Computed values

| Formula | Symmetry | Theory | Result |
|---|---|---|---|
| CuFe2NNi | P4/mmm, tetragonal | DFT-HSE06 | calculated band gap 0.0 eV |
| BaCo2Sn2 | C2/c | DFT-r2SCAN | electrons per atom (filled shells, Sn 5p) 3.3; band centre from the Fermi level (filled shells, Sn 5p) -2.47 eV |
| La2Pd3PtSn2 | P3m1, trigonal | DFT-r2SCAN | bulk modulus 92 GPa |
| Ca2InSn2 | P4/mbm, tetragonal | DFT-r2SCAN | states at the Fermi level per eV per atom of its element (Ca 3d) 0.36; states at the Fermi level per eV per atom of its element (In 5s) 0.16; states at the Fermi level per eV per atom of its element (In 5p) 0.34; states at the Fermi level per eV per atom of its element (Sn 5s) 0.048; states at the Fermi level per eV per atom of its element (Sn 5p) 0.38 |